Formula & Space group & System & Functional & Remark & Result & experiment \\
\hline
FeSr2BaO5 (010) & No. 71 & 8.8 Å thick film & DFT (r2SCAN) & - & mean distance to the nearest neighbour 2.108 Å; distance between the film's outermost nuclei 8.294 Å; shortest distance between two atoms 1.778 Å & - \\
La4AsPTe2 & No. 25 & - & DFT-PBEsol & - & formation energy -1.63 eV per atom & - \\
Ni3PdZr3P4 & No. 6 & - & DFT-PBEsol & - & formation energy -1.07 eV per atom & - \\
AuK4Br2Cl & No. 10 & - & DFT (r2SCAN) & doubtful & hole mass (harmonic mean over directions) 1.887 m_e & - \\
CoNb2 (101) & No. 140 & 7.7 Å thick film & DFT (r2SCAN) & - & mean distance to the nearest neighbour 2.463 Å; distance between the film's outermost nuclei 6.192 Å; shortest distance between two atoms 2.388 Å & - \\
ZnCaBa & - & thin (110)-oriented layer, ca. 11 Å thick & hybrid DFT (HSE06) & - & work function 2.62 eV & - \\
Ni9ZrMg2 & No. 166 & - & DFT-PBEsol & - & lattice constant a 4.709 Å; lattice constant c 23.36 Å & - \\
ZrBa2Li2S5 (010) & No. 12 & 4.0 Å thick film & hybrid DFT (HSE06) & - & mean distance to the nearest neighbour 2.469 Å; distance between the film's outermost nuclei 3.576 Å; shortest distance between two atoms 2.252 Å & - \\
scandium orthoaluminate perovskite (100) & No. 62 & 5.2 Å thick film & hybrid DFT (HSE06) & - & mean distance to the nearest neighbour 1.857 Å; distance between the film's outermost nuclei 4.374 Å; shortest distance between two atoms 1.804 Å & - \\
Cu3Pt5 & No. 166 & neutral copper vacancy, supercell size: 32 atoms & AM05 & - & density of states within about 0.4 eV of the Fermi level 0.831 states/eV per atom & - \\
CoAuK2O4 & No. 38 & - & DFT-PBEsol & doubtful: the gap is so narrow that the bands may be inverted & electron effective mass 3.28 electron masses & - \\
chalcopyrite-type zinc tin diphosphide & - & cobalt on the zinc site, 12.5% Co doping & hybrid DFT (HSE06) & - & calculated widest gap near the Fermi level 1.344 eV; calculated gap between filled and empty levels 1.344 eV; net spin moment of the cell 2.998 μB; largest spin moment on one atom 2.365 μB & undoped ZnSnP2 (chalcopyrite, I-42d): band gap = 1.45 eV \\